Simulation summary

rhombohedral As2 Ba1 Nb1 [R-3m] | DFT (PBEsol) | lowest zone-center optical phonon frequency (negative if imaginary) 88.12 1/cm
BaLuCuAlO5 [P4mm] | MACE-MPA-0 (machine-learned potential) | lowest zone-center optical phonon frequency (negative if imaginary) 80.09 1/cm
rhombohedral Ca4 Pd1 S6 [R-3c] | SevenNet-l3i5+D3(BJ) (machine-learned potential) | lowest zone-center optical phonon frequency (negative if imaginary) 25.77 1/cm
Ca3GeO5 [I4/mcm] | DFT (PBEsol) | lowest zone-center optical phonon frequency (negative if imaginary) -146.3 1/cm
Ta2SiSeTe [P3m1] | rev-vdW-DF2 | lowest zone-center optical phonon frequency (negative if imaginary) 86.16 1/cm
tetragonal Al5 Cu3 Pt2 [P4/mmm] | EAM (force field) (remark: doubtful: it relaxed to a cell whose proportions differ from the given one's by over 8%) | lowest zone-center optical phonon frequency (negative if imaginary) 46.54 1/cm
monoclinic Ag2 Pt1 Ti1 [P2_1/m] | DFT (PBEsol) | lowest zone-center optical phonon frequency (negative if imaginary) 69.49 1/cm
rhombohedral Cd7 Se6 Te1 [R3m] | Stillinger-Weber (force field) | lowest zone-center optical phonon frequency (negative if imaginary) 27.89 1/cm
tetragonal As4 Cd1 Mg1 Si2 [I-4] | DFT (PBEsol) | lowest zone-center optical phonon frequency (negative if imaginary) 54.83 1/cm
trigonal Cs2 S4 Sc1 Y1 [P-3m1] | SevenNet-l3i5 (machine-learned potential) | lowest zone-center optical phonon frequency (negative if imaginary) 42.38 1/cm
orthorhombic Ge2 Pb1 S1 Se2 [Imm2] | MACE-MPA-0 (machine-learned potential) | lowest zone-center optical phonon frequency (negative if imaginary) -122.4 1/cm
orthorhombic Ag3 Fe4 Pt2 [Imm2] | EAM (force field) | lowest zone-center optical phonon frequency (negative if imaginary) 68.21 1/cm
trigonal Mg5 S4 Sn1 Te2 [P3m1] | MACE-MPA-0+D3(BJ) (machine-learned potential) | lowest zone-center optical phonon frequency (negative if imaginary) -30.17 1/cm
hexagonal As2 Co1 Zr2 [P6_3/mmc] | SevenNet-l3i5 (machine-learned potential) | lowest zone-center optical phonon frequency (negative if imaginary) -61.41 1/cm
NaAgF2 [Pmma] | SevenNet-0 (machine-learned potential) | lowest zone-center optical phonon frequency (negative if imaginary) 43.63 1/cm
Zn2HgO3 [C2/m] | MACE-MPA-0 (machine-learned potential) | lowest zone-center optical phonon frequency (negative if imaginary) -188.4 1/cm
CaPtSb2 [P4/nmm] | SevenNet-0 (machine-learned potential) | lowest zone-center optical phonon frequency (negative if imaginary) -67.69 1/cm
trigonal Nb1 Se1 Te1 [P-3m1] | rVV10 | lowest zone-center optical phonon frequency (negative if imaginary) 15.69 1/cm
tetragonal Pt5 W1 [P4/mmm] | DFT (PBEsol) | lowest zone-center optical phonon frequency (negative if imaginary) 48.68 1/cm
trigonal Ag1 Mg6 Ni2 [P-3m1] | MACE-MPA-0 (machine-learned potential) | lowest zone-center optical phonon frequency (negative if imaginary) 44.65 1/cm
tetragonal Lu2 O5 Sr2 [P4/mmm] | MACE-MPA-0 (machine-learned potential) | lowest zone-center optical phonon frequency (negative if imaginary) -87.46 1/cm
rhombohedral Pd6 Ta7 [R-3m] | EAM (force field) | lowest zone-center optical phonon frequency (negative if imaginary) 28.18 1/cm
trigonal Co8 Ga1 Ni1 Ti2 [P3m1] | MACE-MPA-0 (machine-learned potential) | lowest zone-center optical phonon frequency (negative if imaginary) 45.05 1/cm
rhombohedral Mg4 S5 Zn1 [R3m] | PET-OMAD-S (machine-learned potential) | lowest zone-center optical phonon frequency (negative if imaginary) 42.56 1/cm